Within PBEsol, MgSrS2 in #123 is found to have a lowest optical phonon at the zone centre (negative if imaginary) of -79.62 cm⁻¹.